Simulation summary

With r2SCAN meta-GGA, we obtain for AuPd₆Mg [P4/mmm] an E_form of -0.28 eV per atom.